crystal & space group & case & functional & work function [eV] \\
\hline
monoclinic Ba2PbSbO6(101) & #12 & - & r2SCAN meta-GGA & 3.58 \\
wurtzite iron mononitride(10-10) & - & non-spin-polarized & DFT (PBEsol) & 4.53 \\
PdHgAs & I4/mmm & (100) surface & DFT (PBEsol) & 4.79 \\
cubic Ta6InSb(221) & #200 & - & DFT (PBEsol) & 4.04 \\
orthorhombic CoNiPt(130) & #63 & - & r2SCAN meta-GGA & 4.57 \\
orthorhombic Rb2Cu3Se3(111) & #63 & - & r2SCAN+rVV10 & 3.15 \\
tetragonal Cu4Ge(121) & #87 & - & r2SCAN meta-GGA & 4.85 \\
tetragonal ScNb4Te4(110) & #87 & - & r2SCAN+rVV10 & 4.08 \\